compound	space group	measured	method	result
Ti3WC4	P4/mmm	-	r²SCAN	atomic volume 10 Å^3/atom
Sc3Cd4	R-3	-	r2SCAN, from the Fermi surface	mean plasma frequency 3.12 eV
Na3AuTe2	Ibam	-	r2SCAN+rVV10	G-modulus 7.3 GPa; elastic modulus (E) 19.5 GPa
Li6SrIr	R-3m	-	r²SCAN	highest Γ-point phonon frequency without LO–TO splitting 441 1/cm; lowest optical phonon frequency 46 1/cm; frequency of Sr vibrating in phase with its periodic images 55 1/cm
TlInS2-III	P63/mmc	-	r²SCAN	ρ 6.59 g/cm^3; energy relative to the most stable decomposition products -21 meV per atom; E_coh 3.30 eV per atom
CsICl4	C2/c	-	r2SCAN+rVV10	E_form -1.1 eV per atom
Pd2CuZn	P4/mmm	-	r²SCAN	G-modulus 62 GPa; elastic modulus (E) 165 GPa
rutile SnO2	P42/mnm	band gap 3.5 eV (rutile)	G0W0 with spin-orbit coupling	theoretical energy gap 3.4 eV